Simulation summary

Q: What does SevenNet-0+D3(BJ) (machine-learned potential) give for ZrSi5N8 in F-43m?
A: The minimum optical phonon frequency ω_min at the Γ point (imaginary modes negative) is 204.1 cm^-1.

Task: estimate the r²SCAN result for Co3CuAl3 in R3m (uniaxial strain ∥ [0001]: +3%).
Answer: mean density of states in a window of roughly ±0.2 eV centred on EF 0.560 states/eV per atom, spin polarisation of the electronic states near the Fermi level -47.03 % and largest local spin magnetic moment μ_spin 2.004 μ_B

Task: estimate the GGA-PBEsol result for Nb2Fe3Ni4 in C2/m.
Answer: volume per atom 11.9 Å^3/atom

Task: estimate the rSCAN result for ordered Ba0.5Sr0.5RhO3 in P3m1.
Answer: calculated Eg 0.00 eV

Task: estimate the GGA-PBEsol result for Nb2Sn in I4/mmm (remark: without LO-TO splitting).
Answer: highest-frequency Γ mode without LO–TO splitting 215 cm^-1

Task: estimate the PBEsol+DMFT result for Pd7Ag4 in C2/m.
Answer: largest persistent d-electron local moment in the paramagnet 0.098 μ_B, largest equal-time local magnetic moment of any d shell 0.667 μ_B and quasiparticle mass renormalization 1.155

Q: What does r²SCAN give for fcc gold (uniaxial strain ∥ [110]: -2.4%) (remark: doubtful: the k-mesh, or the interpolation on it, may be too coarse)?
A: The strain energy Es is -0.083 meV atom⁻¹ and the stress along the uniaxial loading direction (positive for tension) is -2.376 GPa.

Task: estimate the LDA result for Ba3FeSb2O6 in P-3m1.
Answer: total magnetic moment per atom 0.33 μB/atom